Calculated properties

| Formula | Theory | Remark | Smallest bond length between Ti of the adsorbate and Si of the surface [Å] | Shortest Ti-Ti bond length at the adsorbate/surface interface [Å] | Smallest bond length between C of the adsorbate and Si of the surface [Å] | Smallest bond length between C of the adsorbate and Ti of the surface [Å] | Smallest bond length between H of the adsorbate and Ti of the surface [Å] | Maximum Ti–C bond distance in the adsorbate [Å] |
|---|---|---|---|---|---|---|---|---|
| Ti(CH2)(CH3)Cp2 adsorbed on Si/Ti-terminated Ti5Si3(0001) | rev-vdW-DF2 | a bond is so stretched that an adsorbate may be little more than its pieces; the program warned about an electronic state; an adsorbate's ring lies on the surface, and has nearly left its metal | 2.56 | 2.79 | 1.94 | 2.06 | 2.05 | 2.65 |